DFT results

PBE+D3(BJ) predicts that Pt3Se4S2 (space group R3, #146) ((0001) in-plane biaxial strain of +1%) has an energy difference ΔE with respect to the unstrained lattice of 2.469 meV per atom and a mean biaxial stress (tension positive) of 2.016 GPa.

PET-MAD-S 1.6 (machine-learned potential) predicts that a sheet of FePTe3 (uniaxial ΔL/L_0 = +4% along the in-plane direction orthogonal to a shortest lattice vector) has an energy difference ΔE with respect to the unstrained lattice of 11.90 meV per atom and an in-plane uniaxial stress (+ tensile, − compressive) of 2.459 N/m.

SevenNet-0+D3(BJ) (machine-learned potential) predicts that HfSn3S7Se (space group Pm, #6) (+2% uniaxial strain parallel to [100]) has an energy difference ΔE with respect to the unstrained lattice of 2.343 meV per atom and a uniaxial tensile stress (negative in compression) of 1.683 GPa.

GGA-PBE gives AuZn2Ga2 (space group Ccc2, #37) ((010) in-plane biaxial strain of -1.5%) an energy difference ΔE with respect to the unstrained lattice of 2.300 meV per atom.

PET-OMat-S (machine-learned potential) predicts that aluminum antimonide (space group Cmcm, #63) (-3% uniaxial strain parallel to [010]) has an energy difference ΔE with respect to the unstrained lattice of 3.767 meV per atom and a uniaxial tensile stress (negative in compression) of -1.712 GPa.

GGA-PBE predicts that CuAu-ordered InGaSb2 (space group P-4m2) (+1.8% shear strain between [110] and [001]) has an energy difference ΔE with respect to the unstrained lattice of 0.962 meV per atom and a σ_shear of 0.521 GPa.

PET-OMat-S (machine-learned potential) gives thortveitite-type yttrium pyrosilicate (+3% strain along the [001] axis, no transverse cell relaxation) an energy difference ΔE with respect to the unstrained lattice of 6.836 meV per atom and a uniaxial tensile stress (negative in compression) of 5.441 GPa.

SevenNet-l3i5 (machine-learned potential) gives rock-salt cadmium telluride ((001) in-plane biaxial strain of -0.5%) an energy difference ΔE with respect to the unstrained lattice of 0.365 meV per atom and a mean biaxial stress (tension positive) of -0.409 GPa.